Computed values

With ωB97M-V//ωB97X-D3(BJ), we obtain for gaseous FeCl(CO)2⁺ (cation of: dicarbonylchloroiron) a ground-state multiplicity of 5.
Calculations on the point defect V$_{\mathrm{Al}}$ in cubic AlPd (P2$_{1}$3) with GGA-PBEsol (remark: the same calculation in r2SCAN missed its lab check on diffusion in compounds) yield an activation energy for migration of 1.03 eV and a diffusion activation energy Q, E$_{f}$ + E$_{m}$, stoichiometric composition at 300 °C of 2.98 eV.
With HSE, we obtain for the O-site F dopant in low-density a-InGaZnO$_{4}$ (5.24 g/cc) (substitution at O sites coordinated to 2 Ga and 1 Zn, mean of 6 sites) (remark: a learned potential made the glass; not checked against measurements; some of its traps are shallow in r2SCAN, and may ionise in a larger cell) a (+/-) level's depth below the conduction band minimum of -0.54 eV.
Calculations on Na migration by the vacancy mechanism in MoSi2 (I4/mmm) (on Si's site, paired with a vacancy of Si) with PBEsol on r2SCAN geometries (remark: the same calculation in r2SCAN missed its lab check; may not be converged with the cell's size) yield an activation energy of diffusion at a fixed vacancy concentration of 1.02 eV.